DFT results

- ScO (Fm-3m): DFT-r2SCAN volume 11.0 Å³/atom
- IrCu (Fd-3m): DFT-r2SCAN volume 13.1 Å³/atom
- Ti2ZnSb3 (R3m, #160): DFT-r2SCAN volume 24.0 Å³/atom
- KCaSF (Pnma, #62): DFT-r2SCAN volume 24.4 Å³/atom